Q: What does r2SCAN+rVV10 give for the reaction [C6H5N]H* + SiH2(NEt2)2 → [C6H5N]SiH2(NEt2)* + HNEt2 (SiH2(NEt2)2 = bis(diethylamino)silane) at a full inhibitor layer of aniline (bound by aniline → C6H6N* + ½ H2; 2.6 per nm²) on bare Mo(110) (1.54 nm² cell) (remark: not checked against measurements)?
A: The reaction energy before product desorption, relative to the separated reactants is -0.28 eV and the ΔE_r for non-interacting reactants going to non-interacting products is 0.01 eV.

Q: What does HSE06 give for a C dangling bond (backed by three Si) with N in place of the C near the interface of Al2O3 on 4H-SiC(0001) (1.1 Å into the 4H-SiC from interface 2, the C face, (000-1), of 4H-SiC against Al2O3) (remark: one site in one model; shallow levels aren't counted)?
A: The charge state of lowest formation energy for E_F from E_v to E_c of 4H-SiC is 0.00 e.

Q: What does r2SCAN give for a freestanding 0.83-nm-diameter nanowire oriented along the [10-10] direction of CW (P-6m2, No. 187) (26 atoms per repeat, as W13C13) (remark: magnetic here, unlike the bulk, perhaps spuriously; another spin state competes)?
A: The max. site magnetic moment is 0.17 μB, the min. on-site moment μ_min (negative if antiparallel to μ_max) is -0.03 μB and the sum of local magnetic moments per 26-atom cell is 0.40 μB.

Task: estimate the ωB97M-V/C-PCM//B3LYP-D4 result for aqueous-phase Si–O bond scission by H2O, assisted by H3PO4, in the Si(OH)3–OB(OH)2 cluster model of borosilicate glass (3 further explicit waters, etchant at 1 mol/L, associative path) (remark: this method missed its lab check; the change with temperature is unreliable).
Answer: log10(k_Eyring/s⁻¹) per bond at 80 °C with 1 mol/L etchant 0.1 and log10(k_Eyring/s⁻¹) per bond at 160 °C with 1 mol/L etchant 0.2